Calculated properties

PBE+D3 run on BaSn (space group No. 63) finished: density of states within about 0.2 eV of the Fermi energy = 0.397 states/eV per atom, mean magnitude of the group velocity on the Fermi surface = 3.406 10⁵ m/s
PET-MAD-S 1.6 (machine-learned potential) run on Zr2MoN (space group No. 194) finished: atomic volume = 16.1 Å3/atom